First-principles data

CaAlNbO5 (Cc, No. 9) by DFT-r2SCAN -> mean atomic volume 12.6 Å3/atom
Ta4CN4 (I4/m) by DFT-r2SCAN -> mean atomic volume 11.5 Å3/atom